Computed values

BEEF-vdW + harmonic transition-state theory on rescaled rev-vdW-DF2 geometries and vibrations gives Cl penetration into Cu(100) (areal density 1.7 Cl nm⁻², inward hop from the lowest-energy on-surface site to the lowest-energy site between 2.15 and 4.3 Å deep) (remark: not checked against measurements; a lower route may have been missed; the saddle leads to a state with a displaced host atom) a lg(k/s⁻¹) at 200 °C of -46.2, a lg(k/s⁻¹) at 300 °C of -36.2 and a lg(k/s⁻¹) at 400 °C of -29.1.

r2SCAN+rVV10 with HSE06 band edges gives the point defect Re_Bi in alpha-Bi₂Te₃ (dopant-favourable growth limit, (Δμ_Re, Δμ_Bi) = (0, -0.3) eV with respect to the elements) (remark: not checked against measurements) an E_form at the VBM (q = +1) of 1.52 eV, an E_form at the VBM (q = 0) of 2.22 eV, an E_form at the VBM (q = -1) of 3.13 eV, an E_form at the VBM (q = -2) of 4.17 eV and a formation energy with the Fermi level at midgap of 1.94 eV.

r2SCAN+rVV10 with HSE06 band edges + a hydrogenic model with r2SCAN's band mass predicts that the point defect Mg_Bi in paraguanajuatite (Bi₂Se₃) (remark: spin-orbit coupling matters here, and is left out; this method missed its lab check) has a (0/−) thermodynamic transition level above the valence band edge of 0.00 eV and a (0/−) thermodynamic transition level below the conduction band edge of 0.81 eV.

r2SCAN-D4//ωB97X-D3(BJ) predicts that the gas-phase dissociative ionization e⁻ + CrO2(NEtMe)2 → CrO(NEtMe)2 + O⁺ + 2 e⁻ (remark: not checked against measurements; the double hybrid and the other functionals disagree) has a thermochemical onset at 0 K of 19.40 eV.

DFT-HSE06 gives the Cl_O-Si_Al associate in sapphire (Al₂O₃) (most stable geometry for each charge state) (remark: the supercell may bias an open shell's anisotropy; not checked against measurements) a ΔE^f (q = -1, E_F = E_v, hydrostatic, ΔV/V_0 = -1.5%) of 546 meV, a ΔE^f (q = -1, E_F = E_v, hydrostatic, ΔV/V_0 = +1.5%) of -541 meV, a strain-induced shift in formation energy under -2% in-plane biaxial strain on (001), q = -1, E_F = E_VBM of 1241 meV, a strain-induced shift in formation energy under +2% in-plane biaxial strain on (001), q = -1, E_F = E_VBM of -1469 meV, a change in defect formation energy at -1% strain under uniaxial stress along [100] for charge state -1, most favorable orientation, Fermi level at the VBM of 155 meV and a change in defect formation energy at +1% strain under uniaxial stress along [100] for charge state -1, most favorable orientation, Fermi level at the VBM of -328 meV.

optB88-vdW//rev-vdW-DF2 predicts that the reaction Al(CH3CH(CH2)CH3)F2* → AlF2* + CH3CH(CH2)CH3* on Al/Ru-terminated RuAl(110) (remark: this method puts whole depositions too far uphill) has a reaction energy at infinite separation of the adsorbed species of -0.15 eV.

DFT-HSE06 predicts that the point defect Re_Si in 4H-SiC (4H polytype, charge 0, spin 1/2, on the hexagonal site of Si, about Cs symmetry, nucleus: C with 3 Si at 1.88 Å and 1 Re at 2.00 Å, 2.0 Å from the atom with the most spin, mean of 3 alike) (remark: a mean over unlike nuclei or directions) has a principal ¹³C hyperfine coupling constant of smallest magnitude of -10.4 MHz, a ¹³C hyperfine tensor eigenvalue with the second-largest absolute value of -15.2 MHz, a largest-magnitude principal component of the carbon-13 HFC tensor of -15.3 MHz and a core contribution to A_iso(¹³C) of 0.58 MHz.

LAK on r2SCAN geometries predicts that a Zn atom (bonded to 4 O; 2.96 Å from the defect) at an O vacancy (charge 0; the missing O was bonded to 1 In and 3 Zn; nearest metals Zn at 1.5 Å, Zn at 1.5 Å, In at 2.1 Å, Zn at 2.5 Å and Zn at 3.0 Å) in amorphous indium-zinc oxide (1:3 In:Zn) (remark: such values missed their lab check; a learned potential made the glass; it may ionize in a larger cell) has a zinc-67 quadrupolar coupling C_Q of 32.7 MHz.